First-principles data

With LDA, we obtain for NbSn3S8 (#187) (remark: doubtful) a density of states within about 0.4 eV of the Fermi level of 0.326 states/eV per atom.
Calculations on Ga2YB3As6 (#156) with rev-vdW-DF2 yield a density of states within about 0.4 eV of the Fermi level of 0.509 states/eV per atom.
With PBEsol, we obtain for PtCo4Al7 (#47) a density of states within about 0.4 eV of the Fermi level of 0.543 states/eV per atom.
With AM05, we obtain for ordered TiSi0.875Ge0.125 (#10) (-2.4% uniaxial strain along [100]) a density of states within about 0.4 eV of the Fermi level of 0.602 states/eV per atom.